Calculated properties

When AlN (phase not stated) is measured, the electron affinity is 1.9 eV (clean surface, approximate). At the DFT-HSE06 level, a (110)-oriented B1 aluminum nitride surface (10.0 Å slab) shows an electron affinity of 3.07 eV.